Relaxed structures from a DFT study of these cases:
- a 2-atom Ag cluster on bare rutile TiO2(110)
- a single Ag adatom on bare rutile TiO2(110)
- a 3-atom Ag cluster on bare rutile TiO2(110)
- a 4-atom Ag cluster on bare rutile TiO2(110)
- a 5-atom Ag cluster on bare rutile TiO2(110)
- a 6-atom Ag cluster on bare rutile TiO2(110)

They can include metastable forms and reference structures, such as a clean host or a free molecule. Learned potentials proposed many of the starting structures, and made any amorphous part.

A slab (Ag5H12O78Ti36, net moment 1 μB), relaxed in r2SCAN+rVV10 with the first 54 atoms held:
131
Lattice="10.9719 0 0 3.3121 10.4601 0 0 0 28.6" pbc="T T F"
H 0.693 0.504 2
H 3.074 2.247 2
H 5.455 3.991 2
H 7.836 5.734 2
H 10.216 7.477 2
H 12.597 9.221 2
H 6.2 1.511 2.433
O 2.484 1.582 2.391
O 4.865 3.325 2.391
H 8.581 3.255 2.433
H 10.962 4.998 2.433
O 7.245 5.068 2.391
H 2.371 6.741 2.433
O 9.626 6.812 2.391
H 4.751 8.485 2.433
O 12.007 8.555 2.391
H 7.132 10.228 2.433
O 3.415 10.298 2.391
O 6.676 0.872 3.001
O 9.057 2.615 3.001
O 11.438 4.358 3.001
O 2.846 6.102 3.001
O 5.227 7.845 3.001
O 7.608 9.588 3.001
Ti 0 0 4.27
Ti 5.486 0 4.27
O 9.032 0.152 4.27
O 4.321 1.591 4.27
Ti 2.381 1.743 4.27
Ti 7.867 1.743 4.27
O 11.413 1.895 4.27
O 6.701 3.335 4.27
Ti 4.761 3.487 4.27
Ti 10.247 3.487 4.27
O 2.821 3.639 4.27
O 9.082 5.078 4.27
Ti 1.656 5.23 4.27
Ti 7.142 5.23 4.27
O 5.202 5.382 4.27
O 11.463 6.822 4.27
Ti 4.037 6.973 4.27
Ti 9.523 6.973 4.27
O 7.583 7.125 4.27
O 2.871 8.565 4.27
Ti 6.417 8.717 4.27
Ti 11.903 8.717 4.27
O 9.964 8.869 4.27
O 5.252 10.308 4.27
O 6.676 0.872 5.538
O 9.057 2.615 5.538
O 11.438 4.358 5.538
O 2.846 6.102 5.538
O 5.227 7.845 5.538
O 7.608 9.588 5.538
O 2.407 1.734 6.293
O 4.789 3.475 6.274
O 7.167 5.217 6.275
O 9.543 6.959 6.294
O 11.925 8.706 6.304
O 3.333 10.45 6.304
Ti 1.263 0.856 7.437
Ti 10.721 7.791 7.437
O 8.645 0.691 7.538
O 11.025 2.442 7.539
Ti 3.654 2.635 7.474
O 2.431 4.19 7.549
Ti 5.977 4.345 7.527
Ti 8.313 6.038 7.476
O 11.883 6.256 7.548
O 7.186 7.674 7.549
O 3.289 8.007 7.548
O 9.571 9.411 7.541
Ti 13.122 9.57 7.454
O 4.748 1.021 7.562
O 7.134 2.756 7.575
Ti 11.463 4.32 7.62
O 9.508 4.505 7.562
O 4.802 5.939 7.563
Ti 7.65 9.563 7.619
O 5.674 9.746 7.55
Ti 6.701 0.86 7.661
Ti 9.078 2.591 7.662
Ti 2.865 6.09 7.663
Ti 5.25 7.826 7.663
O 2.381 1.727 8.833
O 9.556 6.983 8.834
O 4.766 3.472 8.861
O 7.173 5.235 8.862
O 11.925 8.718 8.851
O 3.323 10.452 8.851
O 6.713 0.841 9.543
O 9.085 2.575 9.545
O 11.46 4.341 9.529
O 2.86 6.104 9.541
O 5.229 7.839 9.542
O 7.628 9.57 9.529
Ti 2.405 1.737 10.608
Ti 9.546 6.966 10.609
Ti 11.933 8.714 10.627
Ti 3.329 10.449 10.627
Ti 4.783 3.477 10.692
Ti 7.168 5.224 10.693
O 4.298 1.589 10.912
O 6.705 3.353 10.909
Ti 10.329 3.465 10.944
O 2.838 3.584 10.919
O 9.114 5.115 10.913
O 5.247 5.345 10.915
Ti 12.621 5.255 10.944
O 7.653 7.109 10.921
Ti 6.448 8.769 10.943
Ti 8.846 10.414 10.945
O 9.081 0.108 11.006
Ti 7.91 1.738 10.985
O 11.454 1.838 10.981
O 11.47 6.86 10.972
Ti 4.069 6.983 10.985
O 2.87 8.591 10.998
O 10.027 8.828 10.981
O 5.235 10.329 10.97
O 6.654 0.905 12.092
O 9.06 2.668 12.093
O 11.464 4.354 12.064
O 2.895 6.039 12.091
O 5.301 7.8 12.092
O 7.633 9.584 12.064
Ag 5.115 2.079 13.385
Ag 3.548 4.216 13.385
Ag 8.408 4.489 13.385
Ag 6.844 6.629 13.386
Ag 5.978 4.355 14.446

A slab (Ag5H12O78Ti36, net moment 0.1 μB), relaxed in r2SCAN+rVV10 with the first 54 atoms held:
131
Lattice="10.9719 0 0 3.3121 10.4601 0 0 0 28.6" pbc="T T F"
H 0.693 0.504 2
H 3.074 2.247 2
H 5.455 3.991 2
H 7.836 5.734 2
H 10.216 7.477 2
H 12.597 9.221 2
H 6.2 1.511 2.433
O 2.484 1.582 2.391
O 4.865 3.325 2.391
H 8.581 3.255 2.433
H 10.962 4.998 2.433
O 7.245 5.068 2.391
H 2.371 6.741 2.433
O 9.626 6.812 2.391
H 4.751 8.485 2.433
O 12.007 8.555 2.391
H 7.132 10.228 2.433
O 3.415 10.298 2.391
O 6.676 0.872 3.001
O 9.057 2.615 3.001
O 11.438 4.358 3.001
O 2.846 6.102 3.001
O 5.227 7.845 3.001
O 7.608 9.588 3.001
Ti 0 0 4.27
Ti 5.486 0 4.27
O 9.032 0.152 4.27
O 4.321 1.591 4.27
Ti 2.381 1.743 4.27
Ti 7.867 1.743 4.27
O 11.413 1.895 4.27
O 6.701 3.335 4.27
Ti 4.761 3.487 4.27
Ti 10.247 3.487 4.27
O 2.821 3.639 4.27
O 9.082 5.078 4.27
Ti 1.656 5.23 4.27
Ti 7.142 5.23 4.27
O 5.202 5.382 4.27
O 11.463 6.822 4.27
Ti 4.037 6.973 4.27
Ti 9.523 6.973 4.27
O 7.583 7.125 4.27
O 2.871 8.565 4.27
Ti 6.417 8.717 4.27
Ti 11.903 8.717 4.27
O 9.964 8.869 4.27
O 5.252 10.308 4.27
O 6.676 0.872 5.538
O 9.057 2.615 5.538
O 11.438 4.358 5.538
O 2.846 6.102 5.538
O 5.227 7.845 5.538
O 7.608 9.588 5.538
O 2.401 1.732 6.3
O 4.783 3.477 6.302
O 7.163 5.22 6.308
O 9.542 6.962 6.31
O 11.921 8.704 6.308
O 3.33 10.447 6.302
Ti 1.206 0.868 7.468
Ti 3.586 2.611 7.468
Ti 5.96 4.346 7.47
Ti 8.343 6.096 7.463
O 7.194 7.666 7.548
Ti 10.731 7.846 7.463
O 9.575 9.41 7.547
Ti 13.119 9.589 7.47
O 8.643 0.698 7.552
O 4.743 1.028 7.575
O 11.019 2.441 7.563
O 7.118 2.77 7.564
O 2.43 4.186 7.562
Ti 11.447 4.356 7.626
O 9.499 4.517 7.56
O 4.809 5.925 7.552
O 11.881 6.262 7.56
O 3.294 8.004 7.564
Ti 7.62 9.582 7.627
O 5.672 9.743 7.575
Ti 6.695 0.863 7.661
Ti 9.066 2.61 7.661
Ti 2.858 6.099 7.66
Ti 5.24 7.831 7.661
O 2.394 1.738 8.811
O 4.792 3.494 8.843
O 3.309 10.442 8.843
O 7.16 5.227 8.854
O 9.537 6.967 8.863
O 11.913 8.708 8.854
O 11.427 4.383 9.533
O 7.653 9.537 9.533
O 6.728 0.837 9.551
O 9.04 2.621 9.551
O 2.855 6.127 9.551
O 5.254 7.793 9.551
Ti 2.398 1.732 10.606
Ti 7.151 5.212 10.639
Ti 9.54 6.962 10.646
Ti 11.929 8.712 10.639
Ti 4.768 3.467 10.652
Ti 3.341 10.457 10.652
O 4.318 1.601 10.832
O 11.449 1.864 10.838
O 2.852 3.603 10.838
O 5.255 10.322 10.832
Ti 10.263 3.511 10.949
Ti 12.614 5.232 10.949
Ti 6.47 8.69 10.949
Ti 8.821 10.412 10.949
O 9.056 0.097 10.982
Ti 7.887 1.731 10.993
O 6.711 3.368 10.975
O 9.073 5.106 10.998
O 5.259 5.351 10.982
O 11.451 6.847 10.998
Ti 4.056 6.961 10.993
O 7.629 7.078 11.004
O 2.849 8.575 10.975
O 10.006 8.819 11.004
O 6.628 0.922 12.111
O 9.137 2.544 12.111
O 11.485 4.305 12.063
O 2.901 6.013 12.111
O 5.205 7.914 12.111
O 7.592 9.622 12.062
Ag 10.7 1.413 13.426
Ag 5.068 2.052 13.424
Ag 3.509 4.183 13.426
Ag 4.6 9.744 13.424
Ag 2.398 1.733 13.861

A slab (Ag5H12O78Ti36, net moment 0.5 μB), relaxed in r2SCAN+rVV10 with the first 54 atoms held:
131
Lattice="10.9719 0 0 3.3121 10.4601 0 0 0 28.6" pbc="T T F"
H 0.693 0.504 2
H 3.074 2.247 2
H 5.455 3.991 2
H 7.836 5.734 2
H 10.216 7.477 2
H 12.597 9.221 2
H 6.2 1.511 2.433
O 2.484 1.582 2.391
O 4.865 3.325 2.391
H 8.581 3.255 2.433
H 10.962 4.998 2.433
O 7.245 5.068 2.391
H 2.371 6.741 2.433
O 9.626 6.812 2.391
H 4.751 8.485 2.433
O 12.007 8.555 2.391
H 7.132 10.228 2.433
O 3.415 10.298 2.391
O 6.676 0.872 3.001
O 9.057 2.615 3.001
O 11.438 4.358 3.001
O 2.846 6.102 3.001
O 5.227 7.845 3.001
O 7.608 9.588 3.001
Ti 0 0 4.27
Ti 5.486 0 4.27
O 9.032 0.152 4.27
O 4.321 1.591 4.27
Ti 2.381 1.743 4.27
Ti 7.867 1.743 4.27
O 11.413 1.895 4.27
O 6.701 3.335 4.27
Ti 4.761 3.487 4.27
Ti 10.247 3.487 4.27
O 2.821 3.639 4.27
O 9.082 5.078 4.27
Ti 1.656 5.23 4.27
Ti 7.142 5.23 4.27
O 5.202 5.382 4.27
O 11.463 6.822 4.27
Ti 4.037 6.973 4.27
Ti 9.523 6.973 4.27
O 7.583 7.125 4.27
O 2.871 8.565 4.27
Ti 6.417 8.717 4.27
Ti 11.903 8.717 4.27
O 9.964 8.869 4.27
O 5.252 10.308 4.27
O 6.676 0.872 5.538
O 9.057 2.615 5.538
O 11.438 4.358 5.538
O 2.846 6.102 5.538
O 5.227 7.845 5.538
O 7.608 9.588 5.538
O 2.397 1.729 6.309
O 4.777 3.472 6.304
O 7.164 5.22 6.306
O 9.54 6.96 6.306
O 11.927 8.709 6.304
O 3.335 10.452 6.309
Ti 1.206 0.867 7.494
Ti 3.57 2.6 7.473
Ti 5.958 4.351 7.452
O 4.811 5.923 7.547
Ti 8.347 6.099 7.465
O 7.195 7.665 7.548
Ti 10.735 7.849 7.452
O 9.575 9.412 7.548
Ti 13.125 9.597 7.473
O 8.641 0.697 7.557
Ti 6.688 0.868 7.622
O 4.74 1.028 7.569
O 11.02 2.442 7.562
O 7.118 2.773 7.56
O 2.43 4.183 7.557
O 9.499 4.519 7.56
Ti 2.856 6.097 7.622
O 11.883 6.262 7.56
O 3.292 8.002 7.569
O 5.673 9.743 7.574
Ti 9.07 2.612 7.659
Ti 11.446 4.353 7.659
Ti 5.242 7.838 7.659
Ti 7.62 9.579 7.659
O 4.786 3.489 8.839
O 11.906 8.703 8.839
O 2.397 1.74 8.852
O 7.158 5.226 8.855
O 9.534 6.966 8.855
O 3.323 10.453 8.852
O 6.694 0.857 9.533
O 9.064 2.628 9.544
O 11.432 4.363 9.544
O 2.864 6.088 9.533
O 5.268 7.812 9.544
O 7.636 9.547 9.544
Ti 4.775 3.473 10.62
Ti 7.165 5.222 10.638
Ti 9.535 6.958 10.638
Ti 11.924 8.708 10.62
Ti 2.398 1.732 10.674
Ti 3.33 10.448 10.674
O 9.044 0.097 10.918
O 4.342 1.625 10.913
Ti 7.843 1.753 10.949
O 11.451 1.855 10.918
O 2.882 3.619 10.918
Ti 1.667 5.265 10.949
Ti 4.064 6.914 10.949
O 2.845 8.563 10.912
O 5.247 10.326 10.912
Ti 8.86 10.426 10.949
O 6.7 3.37 10.978
Ti 10.262 3.48 10.983
O 9.074 5.101 10.999
O 5.258 5.34 10.984
O 11.441 6.842 10.978
O 7.624 7.081 11.005
Ti 6.441 8.699 10.983
O 9.998 8.811 10.984
O 6.692 0.862 12.07
O 9.097 2.547 12.097
O 11.501 4.307 12.097
O 2.862 6.092 12.07
O 5.196 7.876 12.096
O 7.599 9.636 12.096
Ag 9.766 0.735 13.393
Ag 3.615 0.983 13.392
Ag 2.052 3.121 13.393
Ag 3.672 9.059 13.392
Ag 1.204 0.86 14.509

A slab (Ag5H12O78Ti36, net moment 0.2 μB), relaxed in r2SCAN+rVV10 with the first 54 atoms held:
131
Lattice="10.9719 0 0 3.3121 10.4601 0 0 0 28.6" pbc="T T F"
H 0.693 0.504 2
H 3.074 2.247 2
H 5.455 3.991 2
H 7.836 5.734 2
H 10.216 7.477 2
H 12.597 9.221 2
H 6.2 1.511 2.433
O 2.484 1.582 2.391
O 4.865 3.325 2.391
H 8.581 3.255 2.433
H 10.962 4.998 2.433
O 7.245 5.068 2.391
H 2.371 6.741 2.433
O 9.626 6.812 2.391
H 4.751 8.485 2.433
O 12.007 8.555 2.391
H 7.132 10.228 2.433
O 3.415 10.298 2.391
O 6.676 0.872 3.001
O 9.057 2.615 3.001
O 11.438 4.358 3.001
O 2.846 6.102 3.001
O 5.227 7.845 3.001
O 7.608 9.588 3.001
Ti 0 0 4.27
Ti 5.486 0 4.27
O 9.032 0.152 4.27
O 4.321 1.591 4.27
Ti 2.381 1.743 4.27
Ti 7.867 1.743 4.27
O 11.413 1.895 4.27
O 6.701 3.335 4.27
Ti 4.761 3.487 4.27
Ti 10.247 3.487 4.27
O 2.821 3.639 4.27
O 9.082 5.078 4.27
Ti 1.656 5.23 4.27
Ti 7.142 5.23 4.27
O 5.202 5.382 4.27
O 11.463 6.822 4.27
Ti 4.037 6.973 4.27
Ti 9.523 6.973 4.27
O 7.583 7.125 4.27
O 2.871 8.565 4.27
Ti 6.417 8.717 4.27
Ti 11.903 8.717 4.27
O 9.964 8.869 4.27
O 5.252 10.308 4.27
O 6.676 0.872 5.538
O 9.057 2.615 5.538
O 11.438 4.358 5.538
O 2.846 6.102 5.538
O 5.227 7.845 5.538
O 7.608 9.588 5.538
O 2.405 1.732 6.308
O 4.779 3.471 6.308
O 7.159 5.213 6.304
O 9.546 6.961 6.305
O 11.923 8.702 6.305
O 3.338 10.449 6.304
O 8.646 0.693 7.547
Ti 1.225 0.873 7.473
Ti 3.59 2.606 7.492
Ti 5.955 4.336 7.474
Ti 8.344 6.086 7.451
O 7.194 7.664 7.547
Ti 10.733 7.834 7.465
O 9.577 9.407 7.547
Ti 13.12 9.584 7.451
O 4.743 1.026 7.573
O 11.024 2.438 7.556
Ti 9.072 2.604 7.623
O 7.121 2.77 7.568
O 2.431 4.182 7.56
O 9.499 4.516 7.559
O 4.812 5.924 7.555
O 11.88 6.262 7.559
Ti 5.242 7.834 7.622
O 3.291 8.004 7.559
O 5.673 9.745 7.568
Ti 6.692 0.857 7.657
Ti 11.453 4.35 7.657
Ti 2.859 6.091 7.657
Ti 7.627 9.576 7.656
O 7.167 5.231 8.839
O 3.316 10.445 8.839
O 2.394 1.734 8.852
O 4.779 3.48 8.851
O 9.54 6.968 8.854
O 11.916 8.708 8.855
O 6.706 0.829 9.543
O 9.077 2.598 9.531
O 11.447 4.37 9.543
O 2.842 6.104 9.542
O 5.246 7.828 9.531
O 7.65 9.555 9.543
Ti 7.156 5.215 10.621
Ti 9.545 6.965 10.637
Ti 11.916 8.701 10.638
Ti 3.334 10.451 10.62
Ti 2.4 1.731 10.672
Ti 4.778 3.475 10.673
O 4.318 1.607 10.912
Ti 7.926 1.708 10.948
O 11.426 1.837 10.917
O 6.724 3.365 10.913
Ti 10.223 3.495 10.949
O 2.861 3.596 10.917
O 5.263 5.36 10.917
Ti 4.047 7.007 10.948
Ti 6.444 8.656 10.948
O 5.227 10.303 10.912
O 9.068 0.092 10.983
O 9.083 5.111 10.976
Ti 1.669 5.224 10.981
O 11.456 6.842 10.998
O 7.64 7.08 10.984
O 2.85 8.582 10.977
O 10.006 8.822 11.005
Ti 8.82 10.441 10.981
O 6.67 0.915 12.094
O 9.074 2.603 12.068
O 11.48 4.288 12.095
O 2.911 6.048 12.095
O 5.244 7.833 12.068
O 7.578 9.616 12.095
Ag 2.731 0.332 13.39
Ag 1.184 2.482 13.392
Ag 6.002 2.73 13.387
Ag 4.418 4.853 13.393
Ag 3.595 2.583 14.509

A slab (Ag5H12O78Ti36, net moment 0.9 μB), relaxed in r2SCAN+rVV10 with the first 54 atoms held:
131
Lattice="10.9719 0 0 3.3121 10.4601 0 0 0 28.6" pbc="T T F"
H 0.693 0.504 2
H 3.074 2.247 2
H 5.455 3.991 2
H 7.836 5.734 2
H 10.216 7.477 2
H 12.597 9.221 2
H 6.2 1.511 2.433
O 2.484 1.582 2.391
O 4.865 3.325 2.391
H 8.581 3.255 2.433
H 10.962 4.998 2.433
O 7.245 5.068 2.391
H 2.371 6.741 2.433
O 9.626 6.812 2.391
H 4.751 8.485 2.433
O 12.007 8.555 2.391
H 7.132 10.228 2.433
O 3.415 10.298 2.391
O 6.676 0.872 3.001
O 9.057 2.615 3.001
O 11.438 4.358 3.001
O 2.846 6.102 3.001
O 5.227 7.845 3.001
O 7.608 9.588 3.001
Ti 0 0 4.27
Ti 5.486 0 4.27
O 9.032 0.152 4.27
O 4.321 1.591 4.27
Ti 2.381 1.743 4.27
Ti 7.867 1.743 4.27
O 11.413 1.895 4.27
O 6.701 3.335 4.27
Ti 4.761 3.487 4.27
Ti 10.247 3.487 4.27
O 2.821 3.639 4.27
O 9.082 5.078 4.27
Ti 1.656 5.23 4.27
Ti 7.142 5.23 4.27
O 5.202 5.382 4.27
O 11.463 6.822 4.27
Ti 4.037 6.973 4.27
Ti 9.523 6.973 4.27
O 7.583 7.125 4.27
O 2.871 8.565 4.27
Ti 6.417 8.717 4.27
Ti 11.903 8.717 4.27
O 9.964 8.869 4.27
O 5.252 10.308 4.27
O 6.676 0.872 5.538
O 9.057 2.615 5.538
O 11.438 4.358 5.538
O 2.846 6.102 5.538
O 5.227 7.845 5.538
O 7.608 9.588 5.538
O 2.405 1.727 6.309
O 4.781 3.463 6.301
O 7.175 5.217 6.293
O 9.551 6.963 6.3
O 11.92 8.698 6.307
O 3.337 10.445 6.304
Ti 5.988 4.351 7.437
Ti 13.102 9.572 7.446
Ti 1.206 0.862 7.466
O 11.026 2.438 7.548
Ti 3.591 2.608 7.467
O 2.43 4.181 7.548
O 4.81 5.925 7.537
Ti 8.371 6.105 7.477
Ti 10.716 7.828 7.496
O 8.639 0.696 7.553
O 4.746 1.024 7.578
O 7.129 2.766 7.582
Ti 11.454 4.35 7.643
O 9.507 4.503 7.578
Ti 2.867 6.091 7.632
O 11.89 6.251 7.578
O 7.189 7.677 7.552
Ti 5.249 7.829 7.642
O 3.293 7.993 7.569
O 9.568 9.417 7.571
O 5.674 9.739 7.569
Ti 6.692 0.858 7.68
Ti 9.075 2.595 7.668
Ti 7.619 9.582 7.666
O 7.138 5.231 8.816
O 2.399 1.731 8.864
O 4.773 3.484 8.854
O 9.537 6.962 8.852
O 11.928 8.728 8.851
O 3.328 10.457 8.859
O 11.469 4.317 9.546
O 2.887 6.068 9.543
O 5.241 7.825 9.539
O 6.703 0.85 9.57
O 9.108 2.559 9.559
O 7.607 9.587 9.563
Ti 2.418 1.708 10.646
Ti 4.799 3.452 10.632
Ti 7.153 5.228 10.598
Ti 11.913 8.732 10.632
Ti 3.33 10.457 10.639
Ti 9.601 6.936 10.7
O 6.692 3.347 10.934
Ti 10.309 3.454 10.937
O 9.061 5.067 10.874
O 11.506 6.857 10.911
Ti 4.009 6.996 10.946
O 7.619 7.063 10.915
Ti 6.433 8.705 10.95
O 10.029 8.824 10.937
O 9.1 0.12 11.014
O 4.312 1.593 11.002
Ti 7.885 1.732 11.019
O 11.47 1.842 11.015
O 2.874 3.566 10.996
Ti 1.737 5.184 10.97
O 5.239 5.31 11.012
O 2.871 8.601 10.972
O 5.248 10.323 10.996
Ti 8.83 10.439 11.019
O 6.702 0.856 12.099
O 9.034 2.714 12.121
O 11.444 4.388 12.084
O 2.875 6.089 12.08
O 5.256 7.797 12.082
O 7.676 9.462 12.118
Ag 8.335 4.568 13.358
Ag 5.853 5.931 13.355
Ag 8.361 7.489 13.402
Ag 10.616 6.149 13.469
Ag 7.414 5.895 15.454

A slab (Ag5H12O78Ti36, net moment 0.1 μB), relaxed in r2SCAN+rVV10 with the first 54 atoms held:
131
Lattice="10.9719 0 0 3.3121 10.4601 0 0 0 28.6" pbc="T T F"
H 0.693 0.504 2
H 3.074 2.247 2
H 5.455 3.991 2
H 7.836 5.734 2
H 10.216 7.477 2
H 12.597 9.221 2
H 6.2 1.511 2.433
O 2.484 1.582 2.391
O 4.865 3.325 2.391
H 8.581 3.255 2.433
H 10.962 4.998 2.433
O 7.245 5.068 2.391
H 2.371 6.741 2.433
O 9.626 6.812 2.391
H 4.751 8.485 2.433
O 12.007 8.555 2.391
H 7.132 10.228 2.433
O 3.415 10.298 2.391
O 6.676 0.872 3.001
O 9.057 2.615 3.001
O 11.438 4.358 3.001
O 2.846 6.102 3.001
O 5.227 7.845 3.001
O 7.608 9.588 3.001
Ti 0 0 4.27
Ti 5.486 0 4.27
O 9.032 0.152 4.27
O 4.321 1.591 4.27
Ti 2.381 1.743 4.27
Ti 7.867 1.743 4.27
O 11.413 1.895 4.27
O 6.701 3.335 4.27
Ti 4.761 3.487 4.27
Ti 10.247 3.487 4.27
O 2.821 3.639 4.27
O 9.082 5.078 4.27
Ti 1.656 5.23 4.27
Ti 7.142 5.23 4.27
O 5.202 5.382 4.27
O 11.463 6.822 4.27
Ti 4.037 6.973 4.27
Ti 9.523 6.973 4.27
O 7.583 7.125 4.27
O 2.871 8.565 4.27
Ti 6.417 8.717 4.27
Ti 11.903 8.717 4.27
O 9.964 8.869 4.27
O 5.252 10.308 4.27
O 6.676 0.872 5.538
O 9.057 2.615 5.538
O 11.438 4.358 5.538
O 2.846 6.102 5.538
O 5.227 7.845 5.538
O 7.608 9.588 5.538
O 2.405 1.727 6.312
O 4.779 3.463 6.304
O 7.173 5.217 6.298
O 9.551 6.963 6.304
O 11.918 8.699 6.31
O 3.336 10.446 6.308
Ti 5.986 4.352 7.439
Ti 13.101 9.572 7.448
Ti 1.206 0.862 7.468
O 11.03 2.433 7.546
Ti 3.591 2.609 7.469
O 2.434 4.176 7.547
O 4.812 5.921 7.534
Ti 8.37 6.105 7.479
Ti 10.714 7.829 7.498
O 8.642 0.691 7.55
O 4.742 1.031 7.576
O 7.125 2.773 7.578
Ti 11.453 4.35 7.637
O 9.503 4.511 7.575
Ti 2.866 6.092 7.626
O 11.886 6.257 7.575
O 7.194 7.671 7.551
Ti 5.248 7.83 7.636
O 3.288 8 7.564
O 9.572 9.413 7.568
O 5.669 9.746 7.566
Ti 6.691 0.859 7.674
Ti 9.075 2.597 7.662
Ti 7.619 9.584 7.66
O 7.137 5.231 8.815
O 11.926 8.729 8.849
O 2.398 1.731 8.862
O 4.774 3.483 8.852
O 9.536 6.963 8.85
O 3.327 10.458 8.857
O 11.469 4.316 9.537
O 2.886 6.07 9.535
O 5.24 7.825 9.531
O 6.701 0.853 9.563
O 9.108 2.56 9.55
O 7.605 9.589 9.555
Ti 2.417 1.708 10.646
Ti 4.797 3.451 10.633
Ti 7.152 5.227 10.599
Ti 11.914 8.731 10.632
Ti 3.33 10.458 10.639
Ti 9.599 6.939 10.701
O 6.692 3.347 10.935
Ti 10.308 3.454 10.932
O 9.061 5.068 10.872
O 11.505 6.856 10.911
Ti 4.008 6.996 10.94
O 7.617 7.064 10.911
Ti 6.431 8.706 10.945
O 10.028 8.826 10.935
O 9.097 0.121 11.014
O 4.313 1.592 11
Ti 7.884 1.731 11.013
O 11.469 1.845 11.012
O 2.873 3.568 10.992
Ti 1.735 5.185 10.964
O 5.238 5.312 11.007
O 2.872 8.6 10.969
O 5.248 10.322 10.995
Ti 8.829 10.44 11.014
O 6.7 0.856 12.094
O 9.033 2.713 12.115
O 11.442 4.388 12.079
O 2.873 6.089 12.075
O 5.255 7.797 12.076
O 7.674 9.461 12.113
Ag 8.333 4.566 13.353
Ag 5.853 5.934 13.351
Ag 8.362 7.491 13.397
Ag 10.616 6.147 13.465
Ag 7.414 5.894 15.448

A slab (Ag5H12O78Ti36), relaxed in PBEsol with the first 54 atoms held:
131
Lattice="10.9719 0 0 3.3121 10.4601 0 0 0 28.6" pbc="T T F"
H 0.693 0.504 2
H 3.074 2.247 2
H 5.455 3.991 2
H 7.836 5.734 2
H 10.216 7.477 2
H 12.597 9.221 2
H 6.2 1.511 2.433
O 2.484 1.582 2.391
O 4.865 3.325 2.391
H 8.581 3.255 2.433
H 10.962 4.998 2.433
O 7.245 5.068 2.391
H 2.371 6.741 2.433
O 9.626 6.812 2.391
H 4.751 8.485 2.433
O 12.007 8.555 2.391
H 7.132 10.228 2.433
O 3.415 10.298 2.391
O 6.676 0.872 3.001
O 9.057 2.615 3.001
O 11.438 4.358 3.001
O 2.846 6.102 3.001
O 5.227 7.845 3.001
O 7.608 9.588 3.001
Ti 0 0 4.27
Ti 5.486 0 4.27
O 9.032 0.152 4.27
O 4.321 1.591 4.27
Ti 2.381 1.743 4.27
Ti 7.867 1.743 4.27
O 11.413 1.895 4.27
O 6.701 3.335 4.27
Ti 4.761 3.487 4.27
Ti 10.247 3.487 4.27
O 2.821 3.639 4.27
O 9.082 5.078 4.27
Ti 1.656 5.23 4.27
Ti 7.142 5.23 4.27
O 5.202 5.382 4.27
O 11.463 6.822 4.27
Ti 4.037 6.973 4.27
Ti 9.523 6.973 4.27
O 7.583 7.125 4.27
O 2.871 8.565 4.27
Ti 6.417 8.717 4.27
Ti 11.903 8.717 4.27
O 9.964 8.869 4.27
O 5.252 10.308 4.27
O 6.676 0.872 5.538
O 9.057 2.615 5.538
O 11.438 4.358 5.538
O 2.846 6.102 5.538
O 5.227 7.845 5.538
O 7.608 9.588 5.538
O 2.404 1.729 6.303
O 4.785 3.473 6.306
O 7.166 5.217 6.312
O 9.545 6.959 6.314
O 11.924 8.701 6.312
O 3.333 10.444 6.306
Ti 1.207 0.867 7.468
Ti 3.588 2.61 7.469
Ti 5.961 4.345 7.471
Ti 8.345 6.093 7.464
O 7.196 7.665 7.546
Ti 10.734 7.843 7.464
O 9.576 9.408 7.546
Ti 13.121 9.588 7.471
O 8.647 0.697 7.55
O 4.746 1.026 7.576
O 11.02 2.438 7.562
O 7.12 2.768 7.564
O 2.433 4.184 7.562
Ti 11.449 4.353 7.621
O 9.502 4.516 7.559
O 4.809 5.921 7.55
O 11.882 6.259 7.559
O 3.296 8.003 7.564
Ti 7.621 9.58 7.621
O 5.673 9.74 7.576
Ti 6.697 0.859 7.661
Ti 9.066 2.608 7.661
Ti 2.86 6.099 7.661
Ti 5.242 7.829 7.661
O 2.396 1.736 8.81
O 4.796 3.493 8.844
O 3.309 10.439 8.844
O 7.162 5.226 8.854
O 9.538 6.966 8.865
O 11.915 8.706 8.854
O 6.736 0.831 9.55
O 11.429 4.38 9.53
O 5.257 7.783 9.55
O 7.655 9.534 9.53
O 9.037 2.623 9.55
O 2.855 6.13 9.55
Ti 2.399 1.731 10.606
Ti 7.152 5.211 10.638
Ti 9.541 6.961 10.647
Ti 11.931 8.711 10.638
Ti 4.769 3.466 10.655
Ti 3.342 10.456 10.655
O 4.321 1.597 10.823
O 11.451 1.862 10.828
O 2.853 3.601 10.828
O 5.259 10.318 10.823
Ti 10.263 3.514 10.944
Ti 12.611 5.234 10.944
Ti 6.473 8.689 10.944
Ti 8.822 10.409 10.944
O 9.056 0.092 10.984
Ti 7.887 1.731 10.993
O 6.716 3.368 10.979
O 9.075 5.104 11.006
O 5.265 5.35 10.984
O 11.452 6.844 11.006
Ti 4.057 6.961 10.993
O 7.631 7.076 11.011
O 2.847 8.569 10.979
O 10.008 8.816 11.011
O 6.62 0.933 12.109
O 9.152 2.527 12.11
O 11.485 4.306 12.055
O 2.913 5.994 12.11
O 5.197 7.927 12.109
O 7.598 9.614 12.054
Ag 10.721 1.42 13.388
Ag 5.053 2.042 13.388
Ag 3.497 4.164 13.389
Ag 4.615 9.756 13.388
Ag 2.401 1.729 13.851
